crystal, symmetry, case, functional, remark, overall reaction energy per atom removed [eV]
"ZrO2(-111) (monoclinic phase, bare surface)", -, "reaction Zr* + 4 Htfac(g) → Zr vacancy holding 4 H + Zr(tfac)4(g) (tfac = trifluoroacetylacetonate) at a top Zr atom (originally bonded to 6 O), surface area of 1.33 nm² per cell", ωB97M-V//r2SCAN+rVV10, r2SCAN+rVV10 missed its lab check on which materials etch, -2.90
LaCl3 bulk, P63/m, etch reaction LaCl3(s) + C2H6(g) → LaCl2(C2H5)(g) + HCl(g), ωB97M-V//r2SCAN+rVV10, only r2SCAN+rVV10 has a lab check's verdict, 6.40
β-ZrF4(100) with one added ZrF4 unit, -, "reaction Zr* + 4 F* + iPrOH(g) → ZrF3(OiPr)(g) + HF(g) at the added Zr atom (originally bonded to 6 F), 1.54 nm² cell", rev-vdW-DF2//r2SCAN+rVV10, r2SCAN+rVV10 missed its lab check on which materials etch, 1.66
α-AlF3(01-12) at the hexacoordinated surface site, -, "reaction Al* + 3 F* + H2(g) → Al vacancy + AlHF2(g) + HF(g) at a top Al atom (originally bonded to 6 F), surface area of 1.92 nm² per cell", RPBE//r2SCAN+rVV10, r2SCAN+rVV10 missed its lab check on which materials etch, 4.75
SnF4 bulk, I4/mmm, etch reaction SnF4(s) + 3 CF3COOH(g) → SnF(CF3COO)3(g) + 3 HF(g), RPBE//r2SCAN+rVV10, only r2SCAN+rVV10 has a lab check's verdict, 0.62